DFT results

At the WC level, B33 NiTi [Cmcm] (-1.5% biaxial strain in the (001) plane) shows a density of electronic states g(E) within roughly 0.2 eV on either side of the Fermi level of 0.708 states/eV per atom and a mean Fermi velocity ⟨vF⟩ of 2.076 10⁵ m/s.

At the HSE06 hybrid DFT level, Ti2RhAl3 [P3m1] shows a density of electronic states g(E) within roughly 0.2 eV on either side of the Fermi level of 0.361 states/eV per atom.

At the HSE06 hybrid DFT level, RuPdSi [F-43m] shows a density of electronic states g(E) within roughly 0.2 eV on either side of the Fermi level of 0.542 states/eV per atom and a mean Fermi velocity ⟨vF⟩ of 6.697 10⁵ m/s.

At the PBEsol+U level, Lu3GaC [Pm-3m] shows a density of electronic states g(E) within roughly 0.2 eV on either side of the Fermi level of 0.168 states/eV per atom.